Simulation summary

Ba3ZrRu2O9 (space group P63/mmc), Cl substituting for O (next to 2 Ru), 1 in 18 / r2SCAN+D3(BJ)-ATM / mean density of states in a window of roughly ±0.4 eV centred on E_F 0.422 states/eV per atom
tetragonal Pd6VTa (space group No. 123), Ta-site Nb, 1 in 4 / PBEsol / mean density of states in a window of roughly ±0.4 eV centred on E_F 0.769 states/eV per atom / M_tot per cell 8.958 μB / largest local magnetic moment (spin contribution) 1.978 μB
monoclinic Y6GeTe3Se2 (010) surface (space group No. 12), 12.4 Å film / HSE12s (remark: doubtful: it includes the strain energy of another functional's geometry) / surface energy 0.81 J m-2
Cu2Sb2S5, Cd substituting for Sb in a sheet, 1 in 8 / LDA (remark: doubtful: it includes the strain energy of another functional's geometry) / substitutional energy 1.19 eV
Ba4Ga8PSe15 (space group P2) / HSE06 / computed widest band gap in the vicinity of the Fermi level 1.097 eV / computed occupied-unoccupied gap 0.975 eV / largest local magnetic moment (spin contribution) 0.457 μB
cubic Ti3ZrN (space group No. 221), neutral antisite Zr on the Ti sublattice, 40-atom cell, from the pure elements / LDA (remark: doubtful: it includes the strain energy of another functional's geometry) / E_f -0.09 eV
monoclinic AlSc4YN6 (space group No. 12) / PBEsol / formation enthalpy -1.78 eV/atom
cubic MgBa2H6 (111) surface (space group No. 225), 13.8 Å film / r²SCAN / IP 3.98 eV
orthorhombic BiSc5Se4 (space group No. 71) / PBEsol / lowest ω_opt(Γ) (< 0 if imaginary) 46.63 cm-1
YCu6Ga6 (space group C2/m), Zn substituting for Ga (site 3 of 3), 1 in 12 / r²SCAN / substitutional energy 0.12 eV
monoclinic Pd3Pt4Fe2 (100) surface (space group No. 12), 8.2 Å film / PBEsol / mean density of states in a window of roughly ±0.2 eV centred on E_F 0.854 states/eV per atom / near-E_F spin polarization -20.14 %
hexagonal NiHfGe (11-20) surface (space group No. 186), 8.1 Å film / r²SCAN / avg. NN distance r_NN 2.438 Å / distance between the top and bottom atomic planes of the slab 6.334 Å / shortest interatomic distance 2.395 Å